Computed values

According to r²SCAN, CaHfRh₂ intermetallic [P4/mmm, no. 123] has an intensity reflection coefficient at 450 nm of 34 %, an intensity reflection coefficient at 550 nm of 47 %, an intensity reflection coefficient at 633 nm of 51 % and an intensity reflection coefficient at 650 nm of 52 %. At the r²SCAN level, BaCa3Al8 [R3m] shows an intensity reflection coefficient at 450 nm of 60 %, an intensity reflection coefficient at 550 nm of 55 %, an intensity reflection coefficient at 633 nm of 61 % and an intensity reflection coefficient at 650 nm of 62 %. At the r2SCAN+rVV10 level, Br₂IRu [Amm2, no. 38] shows an intensity reflection coefficient at 450 nm of 32 %, an intensity reflection coefficient at 550 nm of 29 %, an intensity reflection coefficient at 633 nm of 30 % and an intensity reflection coefficient at 650 nm of 30 %. According to r²SCAN, barium palladium boride (Ba₂Pd₅B₄) [C2/m, no. 12] has an intensity reflection coefficient at 450 nm of 46 %, an intensity reflection coefficient at 550 nm of 43 %, an intensity reflection coefficient at 633 nm of 43 % and an intensity reflection coefficient at 650 nm of 43 %. According to r²SCAN, SrPdSnSi2 [I4mm] has an intensity reflection coefficient at 450 nm of 54 %, an intensity reflection coefficient at 550 nm of 49 %, an intensity reflection coefficient at 633 nm of 50 % and an intensity reflection coefficient at 650 nm of 50 %. According to r²SCAN, CuAsF6 [Fm-3m] has an intensity reflection coefficient at 450 nm of 18 %, an intensity reflection coefficient at 550 nm of 29 %, an intensity reflection coefficient at 633 nm of 27 % and an intensity reflection coefficient at 650 nm of 27 %. According to r²SCAN, RuPdGa₂ intermetallic [Fm3̄m, no. 225] has an intensity reflection coefficient at 450 nm of 43 %, an intensity reflection coefficient at 550 nm of 52 %, an intensity reflection coefficient at 633 nm of 45 % and an intensity reflection coefficient at 650 nm of 45 %. At the r²SCAN level, HfNi₄Rh intermetallic [F4̄3m, no. 216] shows an intensity reflection coefficient at 450 nm of 59 %, an intensity reflection coefficient at 550 nm of 61 %, an intensity reflection coefficient at 633 nm of 61 % and an intensity reflection coefficient at 650 nm of 62 %. According to r2SCAN+rVV10, AsLa₂Te [R3̄m, no. 166] has an intensity reflection coefficient at 450 nm of 28 %, an intensity reflection coefficient at 550 nm of 28 %, an intensity reflection coefficient at 633 nm of 21 % and an intensity reflection coefficient at 650 nm of 20 %. At the r²SCAN level, RuGa [C2/m] shows an intensity reflection coefficient at 450 nm of 62 %, an intensity reflection coefficient at 550 nm of 59 %, an intensity reflection coefficient at 633 nm of 61 % and an intensity reflection coefficient at 650 nm of 61 %. At the r2SCAN+rVV10 level, barium calcium copper telluride (BaCaCuTe₃) [Cmcm, no. 63] shows an intensity reflection coefficient at 450 nm of 22 %, an intensity reflection coefficient at 550 nm of 17 %, an intensity reflection coefficient at 633 nm of 11 % and an intensity reflection coefficient at 650 nm of 10 %. According to r²SCAN, ordered PdPtSe₀.₅S₁.₅ [P4̄m2, no. 115] has an intensity reflection coefficient at 450 nm of 44 %, an intensity reflection coefficient at 550 nm of 42 %, an intensity reflection coefficient at 633 nm of 44 % and an intensity reflection coefficient at 650 nm of 45 %. At the r²SCAN level, Y₃ScIr₄ intermetallic [P4/mmm, no. 123] shows an intensity reflection coefficient at 450 nm of 31 %, an intensity reflection coefficient at 550 nm of 53 %, an intensity reflection coefficient at 633 nm of 66 % and an intensity reflection coefficient at 650 nm of 67 %. At the r2SCAN+rVV10 level, inverse perovskite Ba₃OPb shows an intensity reflection coefficient at 450 nm of 34 %, an intensity reflection coefficient at 550 nm of 41 %, an intensity reflection coefficient at 633 nm of 41 % and an intensity reflection coefficient at 650 nm of 40 %. According to r²SCAN, Sc4Bi2AsSe [P2/m] has an intensity reflection coefficient at 450 nm of 44 %, an intensity reflection coefficient at 550 nm of 42 %, an intensity reflection coefficient at 633 nm of 39 % and an intensity reflection coefficient at 650 nm of 38 %. According to r²SCAN, Zr₂Au₃Ga intermetallic [Fmmm, no. 69] has an intensity reflection coefficient at 450 nm of 55 %, an intensity reflection coefficient at 550 nm of 60 %, an intensity reflection coefficient at 633 nm of 59 % and an intensity reflection coefficient at 650 nm of 59 %. At the r²SCAN level, copper rhodium selenide (CuRh₂Se₄) [Fd3̄m, no. 227] shows an intensity reflection coefficient at 450 nm of 53 %, an intensity reflection coefficient at 550 nm of 42 %, an intensity reflection coefficient at 633 nm of 43 % and an intensity reflection coefficient at 650 nm of 44 %. At the r²SCAN level, ScZrPdPt intermetallic [F4̄3m, no. 216] shows an intensity reflection coefficient at 450 nm of 21 %, an intensity reflection coefficient at 550 nm of 48 %, an intensity reflection coefficient at 633 nm of 64 % and an intensity reflection coefficient at 650 nm of 64 %. At the r²SCAN level, Ti₂Ir₃Pt₃ intermetallic [Pmmm, no. 47] shows an intensity reflection coefficient at 450 nm of 65 %, an intensity reflection coefficient at 550 nm of 64 %, an intensity reflection coefficient at 633 nm of 63 % and an intensity reflection coefficient at 650 nm of 62 %. According to r²SCAN, silver zirconium sulfide (Ag₃Zr₃S₈) [R3̄m, no. 166] has an intensity reflection coefficient at 450 nm of 36 %, an intensity reflection coefficient at 550 nm of 32 %, an intensity reflection coefficient at 633 nm of 29 % and an intensity reflection coefficient at 650 nm of 29 %. At the r²SCAN level, Mg₅Pd₂Au intermetallic [Pbam, no. 55] shows an intensity reflection coefficient at 450 nm of 66 %, an intensity reflection coefficient at 550 nm of 74 %, an intensity reflection coefficient at 633 nm of 77 % and an intensity reflection coefficient at 650 nm of 78 %. At the r²SCAN level, yttrium cobalt silicide (Y₂CoSi₃) [P6/mmm, no. 191] shows an intensity reflection coefficient at 450 nm of 44 %, an intensity reflection coefficient at 550 nm of 44 %, an intensity reflection coefficient at 633 nm of 45 % and an intensity reflection coefficient at 650 nm of 46 %. According to r²SCAN, CuAgZn3 [Pnma] has an intensity reflection coefficient at 450 nm of 70 %, an intensity reflection coefficient at 550 nm of 76 %, an intensity reflection coefficient at 633 nm of 75 % and an intensity reflection coefficient at 650 nm of 75 %. At the r²SCAN level, lanthanum rhodium aluminum germanide (La₃RhAl₃Ge₂) [P6̄2m, no. 189] shows an intensity reflection coefficient at 450 nm of 49 %, an intensity reflection coefficient at 550 nm of 52 %, an intensity reflection coefficient at 633 nm of 52 % and an intensity reflection coefficient at 650 nm of 52 %.